Calculated properties

La2CdCl8 (C2/m, No. 12) by r2SCAN+rVV10 → hole mass (along b) 2.5 m_e, hole mass (at 29° from [101]) 3.5 m_e, hole mass (at 21° from [10−1]) 17 m_e
LuCrOS2 (C2/m, No. 12) by r2SCAN → electron density of states mass 1.5 m_e, effective density of conduction states at 300 K 4.7e+19 per cm³, distance to the next conduction band of its spin 0.38 eV, distance to the conduction bottom of the other spin 0.06 eV, hole mass 0.41 m_e, hole density of states mass 0.50 m_e
CeAgTeSe (R-3m, No. 166) by r2SCAN+rVV10 → mean electron effective mass 20.00 electron masses
CaAg4In2Ga (R-3m, No. 166) by r2SCAN → resistivity times mean free path along worst axis 16.0 ×10⁻¹⁶ Ω m²
VWCr (Cmcm, No. 63) by r2SCAN → field gradient Vzz (Cr) -0.24 ×10²¹ V/m², field gradient's asymmetry (Cr) 0.02, quadrupole coupling size (Cr) 0.856 MHz, highest NQR line (Cr) 0.428 MHz
Yb2O2(CN2) (P-3m1, No. 164) by r2SCAN → effective density of valence states at 300 K 1.9e+20 per cm³, distance to the next valence band of its spin 0.00 eV, distance to the valence top of the other spin 0.25 eV
perovskite-type YRh3B (Pm-3m, No. 221) by r2SCAN → interband ε2 (0.5 eV) 17, interband ε2 (0.75 eV) 13, interband ε2 (1 eV) 13, interband ε2 (1.25 eV) 17, interband ε2 (1.5 eV) 17, interband ε2 (2 eV) 29
lithium monophosphide (P21/c, No. 14) by r2SCAN → hole mass (at 6° from c) 0.37 m_e, hole mass (along b) 0.47 m_e, hole mass (at 6° from the normal to the bc plane) 3.8 m_e
Fe4OF6 (C2/c, No. 15) by r2SCAN+U → energy above hull 36 meV/atom, density 4.62 g/cm³
CaLa2SnN (P4/mmm, No. 123) by r2SCAN+rVV10 → resistivity times mean free path along worst axis 24.4 ×10⁻¹⁶ Ω m²
GeIrSe (P21, No. 4) by r2SCAN → hole mass (along b) 0.56 m_e, hole mass (at 12° from a) 0.60 m_e, hole mass (at 12° from the normal to the ab plane) 0.83 m_e
La3AuAl3Ge2 (P-62m) by r2SCAN → mean Bader charge (La) 1.36 e, mean Bader charge (Au) -2.53 e, mean Bader charge (Al) 0.54 e, mean Bader charge (Ge) -1.59 e